DFT results

r²SCAN on r²SCAN+rVV10 geometries gives a polar o-phase (Pca21) Hf0.5Zr0.5O2 (001) film with 2 layers of metal ions and vacuum on both sides (bulk P ∥ c, alternating Hf/Zr planes, unpassivated, faces labeled by P as cut) (remark: not checked against measurements) a bulk energy difference ΔE, parent phase minus monoclinic (P21/c) phase of 55.3 meV per cation.
r²SCAN on r²SCAN+rVV10 geometries predicts that a free-standing (011) film of 8 cation layers cut from non-polar orthorhombic (Pbcn) ZrO2 (indexed on a 5.0 × 5.6 × 5.2 Å cell, bare) (remark: not checked against measurements) has a bulk energy difference ΔE, parent phase minus monoclinic (P21/c) phase of 125.9 meV per cation.
r²SCAN+rVV10 predicts that a free-standing (100) slab of tetragonal (P42/nmc) HfO2 with 8 cation layers (hkl in the 3.6 × 3.6 × 5.2 Å cell setting, 1 NH3/37 Å² adsorbed on each face) (remark: not checked against measurements) has a bulk energy difference ΔE, parent phase minus monoclinic (P21/c) phase of 127.8 meV per cation.